Task: estimate the BEEF-vdW on rev-vdW-DF2 geometries result for an ordered monolayer of the carboxylic acid C13H10O2 (R-COOH → RCOO* + H*, R = biphenyl-4-yl, H* on a surface anion) on bare (10-10) surface of GaN (areal density 2.43 nm⁻², 2-molecule supercell) (remark: not checked against measurements).
Answer: reaction energy per molecule (from the uncoated surface and the gas, negative if favourable) -3.62 eV

Task: estimate the rev-vdW-DF2 result for an ordered monolayer of the carboxylic acid C12H22O2 (R-COOH → RCOO* + ½ H2, R = undec-10-enyl) on clean rhodium (111) surface (areal density 4.02 nm⁻², 1-molecule supercell) (remark: not checked against measurements).
Answer: reaction energy per molecule (from the uncoated surface and the gas, negative if favourable) -1.64 eV, reaction energy per area (from the uncoated surface and the gas, negative if favourable) -6.6 eV/nm² and work function of the uncoated surface 5.47 eV